{"formula": "WO3", "sg": "No. 14", "case": "interstitial Li atom", "xc": "r2SCAN with HSE06 band edges", "remark": "a lower state may be missing", "highest stable charge [e]": 1, "lowest stable charge [e]": 0.00}
{"formula": "single W atom on freestanding 1H-WS2 monolayer with one S vacancy in the top S layer", "case": "adsorption from the upper side, relaxed", "xc": "r2SCAN+rVV10", "remark": "this method missed its lab check", "height above the sheet's mid-plane [Å]": 1.91}